Computed values

DFT (r2SCAN) predicts that ordered Mo0.5W0.5O3 (#99) (-3% (001) biaxial strain, out-of-plane dimension fixed) (remark: without LO-TO splitting) has a maximum zone-center phonon frequency (no LO-TO splitting) of 1135 1/cm.

r2SCANh predicts that Rb2PdSSe (C2/m) (C2/m order with 50% unlike pairs) has a calculated E_gap of 1.9 eV.

DFT-PBEsol predicts that ordered Mg0.75Zn0.25O (#47) (+2% (100) biaxial strain) has a V/N of 10 Å3/atom.

PET-OMat-S+D3(BJ) (machine-learned potential) gives C12H24N2S2 (#2) (at a pressure of 1.5 GPa) a V/N of 8 Å3/atom.

BEEF-vdW gives MnZn2 (#31) a total magnetic moment per atom of 0.0 μB per atom.

DFT (r2SCAN) gives α-SrSiO3 (C2/c) (-1.2% uniaxial strain along [010]) a total energy per atom referenced to zero strain of 0.655 meV per atom and a longitudinal stress in uniaxial tension (+) or compression (−) of -1.007 GPa.

PET-OMat-S (machine-learned potential) predicts that Y2FeC2 (#12) (+1.5% (001) biaxial strain) has a V/N of 16 Å3/atom.

DFT (r2SCAN) predicts that TaMnIr6 (#123) has a density of 19.88 g/cc, a lattice constant a of 5.480 angstrom, a lattice constant c of 3.865 angstrom and a mean distance between the iridium site and the 12 closest atoms of 2.738 angstrom.

PBEsol+SOC predicts that CoFe2Zn (P4mm) has a DOS within ~0.2 eV of EF of 0.995 states/eV per atom, a highest spin moment of any atom of 2.471 μ_B and a maximum magnitude of the site-projected orbital moment of 0.080 μ_B.

DFT-PBEsol gives Ga6AlP6As (#160) (at a pressure of 3 GPa) a V/N of 20 Å3/atom.

HSE06+D3(BJ) gives VOF2 (#44) (ferromagnetic alignment) a calculated E_gap of 3.5 eV.

DFT-PBEsol predicts that Ba5Bi2OTe (#123) has a bulk modulus of 34 GPa.